{"formula": "elementary step SiH4(ads) + Cl(ads) → SiH3(ads) + HCl(ads) on C54-TiSi2(111) with Si termination", "xc": "rev-vdW-DF2", "remark": "not checked against measurements; a pose with a barely broken bond is lower", "ΔE_rxn (species adsorbed separately) [eV]": 0.59}
{"formula": "β-Si3N4(0001) with 6.0 NH2 and 6.0 NH per nm²", "case": "etch step (*N)SiF3 + PF5(g) → *N(PF4) + SiF4(g) (PF5 breaking the last Si-N back bond; once the site has reacted with 2 HF; the site also has a dative bond), 1.50 nm² cell", "xc": "HSE06-D3(BJ)//r2SCAN+rVV10", "remark": "not checked against measurements; other bonds change too; the by-product is still bonded; the reference surface relaxed to a lower form", "final-state energy before desorption, relative to the separated reactants [eV]": 0.05, "energy of the desorbed gaseous product relative to its adsorbed state [eV]": -0.05}
{"formula": "bare monoclinic HfO2(001)", "case": "etch step (*F)3(*O)2(*OH)HfF → the surface without it + HfF4(g) (HfF4 leaving; once the site has reacted with 4 HF), 1.06 nm² cell", "xc": "rev-vdW-DF2//r2SCAN+rVV10", "remark": "not checked against measurements; it's only for a move to another site; the surface is metastable, as it has a lower form", "E_rxn to the adsorbed product state [eV]": 0.65}
{"formula": "the reaction cyclo[C(CH3)(O)CHCHCHCH]* → (MeCp)* + O* on Ir(211)", "xc": "optB88-vdW//rev-vdW-DF2", "remark": "not checked against measurements", "ΔE_rxn (species adsorbed separately) [eV]": -0.88}
{"formula": "Nb(110) + 0.8 Cl nm⁻² (terrace)", "case": "etch step *Nb + *Cl → NbCl(g) (the Nb is an adatom, and takes Cl from the terrace), cell area 1.23 nm²", "xc": "r2SCAN+rVV10", "remark": "not checked against measurements; the open-shell product is less sure", "net reaction energy after product desorption [eV]": 5.86, "energy of the desorbed gaseous product relative to its adsorbed state [eV]": 5.61}
{"formula": "Ru(0001) + 6.0 Cl nm⁻² (terrace)", "case": "etch step *RuO + *Cl → RuOCl(g) (the Ru is an adatom, and takes Cl from the terrace), cell area 1.01 nm²", "xc": "r2SCAN+rVV10", "remark": "not checked against measurements; a structure isn't fully relaxed", "ΔE_rxn with the product adsorbed in its lowest-energy form found [eV]": -0.94}
{"formula": "a-TiO2 with an OH site density of 4.1 sites/nm²", "case": "reaction O-H* + Ru(EtCp)2 → O-Ru(EtCp)* + EtCpH (Ru(EtCp)2 = bis(ethylcyclopentadienyl)ruthenium) at a full inhibitor layer of bis(dimethylamino)dimethylsilane (bound by SiMe2(NMe2)2 + H* → SiC4H12N* + C2H7N; 2.0 per nm²), supercell area of 1.46 nm²", "xc": "rev-vdW-DF2//r2SCAN+rVV10", "remark": "not checked against measurements; one patch of a glass that a learned potential made", "reaction energy from the separated reactants to the adsorbed products [eV]": 1.14, "reaction energy between isolated reactants and isolated products [eV]": 1.92}
{"formula": "SiCl* + H* → HCl* + Si* step on the Si-terminated (10-12) facet of NbSi2", "xc": "RPBE//rev-vdW-DF2", "remark": "not checked against measurements", "ΔE_rxn (species adsorbed separately) [eV]": 1.36}